Crystal, Space group, Case, Functional, Remark, Result
MgHg3SeTe3, R3m, "(11-20) face, 4.5 Å slab", DFT-HSE06, -, electron affinity χ 3.52 eV
intermetallic LaIr2Ga2, P4/nmm, "(100) face, 6.4 Å slab", MS-PBEl, doubtful: it includes the strain energy of another functional's geometry, surface energy per unit area 1.47 J m-2